{"compound": "PbNb2GaSb2", "space_group": "P-4m2", "method": "rev-vdW-DF2", "remark": "doubtful: the pseudopotential, basis or grid may have caused an error", "frequency of the lowest Γ-point optical mode (negative values denote imaginary frequencies) [cm^-1]": -138.4}
{"compound": "Al2CO", "space_group": "I-42d", "method": "PBEsol", "frequency of the lowest Γ-point optical mode (negative values denote imaginary frequencies) [cm^-1]": 264.3, "average high-frequency dielectric constant": 5.706, "isotropic average of the lattice thermal conductivity tensor at room temperature [W/(m K)]": 44.11, "phonon thermal conductivity κph in the plane normal to c at room temperature [W/(m K)]": 41.55, "lattice contribution to the c-axis thermal conductivity at room temperature [W/(m K)]": 49.24, "isotopically pure lattice thermal conductivity κ_pure at room temperature, averaged over x, y and z [W/(m K)]": 44.18}
{"compound": "tetragonal CdSiN2", "space_group": "#122", "system": "at 6 GPa", "method": "PBEsol", "frequency of the lowest Γ-point optical mode (negative values denote imaginary frequencies) [cm^-1]": 128.6, "isotropic average of the lattice thermal conductivity tensor at room temperature [W/(m K)]": 29.81, "phonon thermal conductivity κph in the plane normal to c at room temperature [W/(m K)]": 31.15, "lattice contribution to the c-axis thermal conductivity at room temperature [W/(m K)]": 27.14, "isotopically pure lattice thermal conductivity κ_pure at room temperature, averaged over x, y and z [W/(m K)]": 31.96}
{"compound": "monoclinic Sr4ZnCuO6", "space_group": "#12", "method": "r2SCAN", "frequency of the lowest Γ-point optical mode (negative values denote imaginary frequencies) [cm^-1]": 105.4}